Calculated properties

CoAl3 [P63/mmc] by DFT-PBEsol => density of states within about 0.2 eV of the Fermi energy 0.204 states/eV per atom
PbB2HfO6 [R-3] by MACE-MPA-0 (machine-learned potential) => c<sub>44</sub> 34.55 GPa, Poisson's ratio (Voigt–Reuss–Hill average) 0.308, speed of sound (longitudinal, polycrystalline) 5.011 km/s, S-wave velocity of the polycrystalline material 2.642 km/s, Θ<sub>D</sub> (elastic) 377.6 K
PdSiS [Pca21] by DFT-PBEsol => formation energy from the elements -0.61 eV atom⁻¹
RuO2 [C2/m], +0.5% biaxial strain in the (001) plane by MACE-MPA-0 (machine-learned potential) => strain energy E<sub>s</sub> 0.358 meV atom⁻¹, average in-plane stress (tensile positive) 0.989 GPa
MnCoZn<sub>2</sub> [P4/mmm] by rVV10 => mean atomic volume 13.0 Å^3/atom
cubic barium zirconium oxide by DFT-PBEsol => density ρ 6.285 g/cc, average nearest-neighbor distance ⟨d<sub>NN</sub>⟩ 2.264 Å, cell parameter a 4.181 Å, mean Zr-site bond distance (CN = 6) 2.090 Å; vs measured: density 6.26 g/cm³ (pycnometry), a = 4.193 Å (cubic perovskite)
C6H14AgN4O12 [P-1, No. 2] by HSE06+D3(BJ) => theoretical band gap 0.00 eV
NaCl-type lanthanum monophosphide by DFT-HSE06 (remark: without LO-TO splitting) => highest phonon wavenumber at q = 0 (without LO–TO splitting) 158 cm^-1
HfTi3C2Se2 [P3m1] by PET-OMat-S (machine-learned potential) => B<sub>0</sub> 155 GPa
Ba<sub>2</sub>CaSb<sub>2</sub> [P-3m1] by DFT-HSE06 => theoretical band gap 0.78 eV
TaTiAl<sub>10</sub> [R-3], -1.5% biaxial strain in the (11-20) plane by LAK => density of states within about 0.4 eV of the Fermi energy 0.394 states/eV per atom
C<sub>25</sub>H<sub>20</sub>BrNO<sub>3</sub> [P1], at 1.5 GPa by r²SCAN+D3(BJ) (remark: doubtful: the cell isn't fully relaxed) => frequency of the lowest Γ-point optical mode (negative values denote imaginary frequencies) 21.82 cm^-1
GaIn<sub>3</sub>N<sub>2</sub>Sb<sub>2</sub> [Pm], +1.2% uniaxial strain along [001] by DFT-r2SCAN => strain energy E<sub>s</sub> 0.523 meV atom⁻¹, uniaxial tensile stress (negative in compression) 0.584 GPa
Sc<sub>2</sub>TeS [P4/mmm] by DFT-HSE06 => mean atomic volume 21.6 Å^3/atom
copper germanium sulphide [Cm], Cm order by DFT-PBEsol (remark: doubtful: it relaxed to a cell whose proportions differ from the given one's by over 8%) => density of states within about 0.4 eV of the Fermi energy 0.361 states/eV per atom, energy per atom referenced to the Imm2 atomic arrangement 76.42 meV atom⁻¹
SiSn [P-3m1], +2% uniaxial strain along [11-20], other dimensions held by DFT-HSE06 => strain energy E<sub>s</sub> 4.192 meV atom⁻¹, uniaxial tensile stress (negative in compression) 2.482 GPa